bare Co(0001), surface Co atom (bonded to 9 Co, and to Cl and Si of the adsorbate; 0.1 Å above the adsorbate-free surface's top heavy atom; one of 2 alike) beside the adsorbed product of the step SiCl4 → SiCl3* + Cl*, coverage 1.19 per nm² by PBEsol ΔSCF on r²SCAN+rVV10 geometries (remark: its lab check passed, but had no case like this; the product may have lower forms; about the mean of a spin-split line) => Co 2p3/2 BE shift from the substrate signal -0.18 eV